formula & symmetry & functional & result \\
\hline
Heusler InPd₂Sc & Fm3̄m & PBEsol & softest optical mode frequency at q = 0 (negative if unstable) 96.79 1/cm \\
hexagonal IrSiTi & P6̄2m & SCAN+rVV10 & mean atomic volume 14.1 Å³/atom \\